crystal & symmetry & theory & result \\
\hline
monoclinic FeGa$_{2}$O$_{3}$(PO$_{4}$) & #8 & r2SCAN+U & density 4.53 g/cm³; energy above competing phases 10 meV/atom \\
tetragonal Y$_{2}$Pd$_{2}$In & #127 & r2SCAN & shear modulus 36 GPa; Young's modulus 94 GPa \\
monoclinic CsCuH$_{2}$ & #15 & a learned potential, on a structure that the potential relaxed and DFT didn't & volume by a learned potential, on a structure that it relaxed and DFT didn't 18.79 Å³ per atom; formation energy by a learned potential, on a structure that it relaxed and DFT didn't -0.174 eV per atom; energy above rivals by a learned potential, on a structure that it relaxed and DFT didn't -36 meV per atom \\
monoclinic Sr$_{4}$Fe$_{2}$O$_{7}$ & #12 & r2SCAN+U & largest atomic moment 3.81 μB; magnetisation 0.00 T; lead of parallel spins over the best other order -62.5 meV per magnetic atom \\
monoclinic Gd$_{3}$Ni$_{3}$IrGa$_{2}$ & #12 & r2SCAN & volume 17.0 Å³/atom \\
Sr3CuAu2As3 & Cmcm & r2SCAN+rVV10 & computed band gap 0.00 eV \\
CsSb & P212121 & r2SCAN+D3 & net moment 0.00 μB/atom \\
quaternary Heusler TiFeCoAl & - & PBEsol & volume 11.8 Å³/atom \\
trigonal Sn$_{5}$Sb$_{2}$Te$_{6}$Se$_{2}$ & #164 & r2SCAN+rVV10 & volume 30.7 Å³/atom \\
monoclinic CrVO$_{3}$(OH) & #6 & r2SCAN & density 4.53 g/cm³; energy above competing phases 26 meV/atom; cohesive energy 5.33 eV/atom \\
tetragonal LiSrTe$_{2}$ & #129 & PBE & energy of formation -1.19 eV/atom \\
rhombohedral Fe$_{4}$Co$_{9}$ & #166 & PBE & computed band gap 0.00 eV \\
CrNiAs & P-62m & r2SCAN & density 7.62 g/cm³; energy above competing phases -67 meV/atom; cohesive energy 4.01 eV/atom; states at Fermi level 0.26 per eV per atom \\
PbCe2CaN & No. 123 & r2SCAN & energy of formation -1.07 eV/atom \\
rhombohedral Fr$_{2}$Ac$_{3}$SbPo$_{4}$ & #166 & r2SCAN+rVV10 & computed band gap 0.82 eV \\
monoclinic Tl$_{2}$Te$_{5}$ & #12 & r2SCAN+rVV10 & net moment 0.00 μB/atom \\